Calculated properties

r2SCAN run on Y7Au2Te2 (space group No. 44) finished: field gradient Vzz (Au) = 17.3 ×10²¹ V/m², field gradient's asymmetry (Au) = 0.43, quadrupole coupling size (Au) = 228 MHz, highest NQR line (Au) = 117 MHz
r2SCAN run on Ta2IrPd (space group No. 123) finished: field gradient Vzz (Ta) = 0.97 ×10²¹ V/m², quadrupole coupling size (Ta) = 74.6 MHz, highest NQR line (Ta) = 16.0 MHz, field gradient Vzz (Ir) = -0.78 ×10²¹ V/m², field gradient's asymmetry (Ir) = 0.00